Computed values

## In4Pt16Ce3La (space group #215)
hybrid DFT (HSE06) results
remark: doubtful: it includes the strain energy of another functional's geometry
mixing energy relative to CePt4In and LaPt4In in the F-43m structure: 3.023 meV atom⁻¹